DFT results

crystal, space group, theory, formation energy [eV/atom]
Bi3SbSe4Te2, Cm, r2SCAN+D3(BJ), -0.34
Ga3PAsSb, Imm2, LDA, -0.24